First-principles data

- BaCu2O4 (space group Cmmm): HSE06+D3 theoretical minimum direct band gap 3.05 eV, theoretical band gap with SOC 2.70 eV, crystallographic density Dx 5.17 g/cm^3, decomposition energy (negative if stable) 25 meV per atom
- V2FeO6 (space group #15): r²SCAN+U crystallographic density Dx 3.43 g/cm^3, decomposition energy (negative if stable) 15 meV per atom
- Pb2InNa(311) (space group #123): r2SCAN work function Φ 3.36 eV
- AlBe2CuO4 (space group #164), temperature: 300: Boltzmann equation in PET-MAD, on a structure that the potential relaxed and DFT didn't mean lattice thermal conductivity κL at 300 K (BTE, machine learning potential) 81.94 W m-1 K-1, largest eigenvalue of the κl tensor at 300 K (MLIP + BTE) 99.67 W m-1 K-1, smallest eigenvalue of κ_lat (ML potential, phonon BTE, T = 300 K) 46.48 W m-1 K-1, κL,max/κL,min at 300 K (MLIP, BTE) 2.14, directionally averaged lattice thermal conductivity κL of the isotopically pure crystal at 300 K from the phonon BTE with an ML potential 84.21 W m-1 K-1, MLIP-predicted mean relative line width of the phonon modes at 300 K from the Peierls-Boltzmann equation 0.40 %
- KVO3 (space group Pbcm), temperature: 300: Boltzmann equation in PET-MAD, on a structure that the potential relaxed and DFT didn't MLIP-predicted mean relative line width of the phonon modes at 300 K from the Peierls-Boltzmann equation 8.69 %
- MgAg2GeS4 (space group #121): r2SCAN phonon frequency with the largest IR intensity 359 cm⁻¹, band strength A of the most intense infrared absorption 755 km/mol per formula unit, ΣI_IR/V (all modes) 12.42 km/mol per Å³, strength of the most intense infrared absorption line normalised to the summed strength of all lines 34 %, frequency of the highest optical mode at q = 0 neglecting LO–TO splitting 370 cm⁻¹
- Ga2CaAs2 (space group #166): HSE06 theoretical E_gap 0.41 eV
- GeAs4Se8(110) (space group #216): r²SCAN+rVV10 (remark: perhaps lowered by a distortion) surface energy σ 0.26 J/m²
- Al3Re2Si (space group #99): r²SCAN, Reuss's bound at 300 K r2SCAN Reuss-averaged bulk modulus at 300 K 198.4 GPa
- W2Mn2Ca3O12 (space group #1): r²SCAN+U G 79 GPa, tensile modulus 199 GPa
- NOF3 (space group Pnma): the Bethe-Salpeter equation for an X-ray absorption spectrum (on r²SCAN's bands) Bethe–Salpeter N 1s photoabsorption cross section at the lowest-energy peak 18.87 Mb
- SnIn2Te3 (space group #164), spin-orbit: if heavy: Eliashberg theory (on r²SCAN's linear response, with PBEsol's spin-orbit correction) intrinsic coherence length ξ0 (r²SCAN, SOC-corrected where applicable) 97 nm, r2SCAN Fermi-surface spread of the superconducting gap Δk, including any spin-orbit correction 22 %, λ⟨ω²⟩ (r2SCAN, with any SOC correction) 73 meV²
- Zn3Ir3TiHf2 (space group #63): r2SCAN bulk modulus K 181 GPa
- CaGeO3 garnet: an independent-particle absorption spectrum (r²SCAN, shifted to HSE06's gap) theoretical absorption onset relative to the band gap 0.31 eV, optical anisotropy Δn (589 nm) 0.001, optical constant n at 589 nm 1.82
- SnPb3 (space group #221): r²SCAN+rVV10 volume 29.7 Å^3/atom
- NbSiSb (space group P4/nmm): r²SCAN, from the optical spectrum Drude plasma frequency 2.39 eV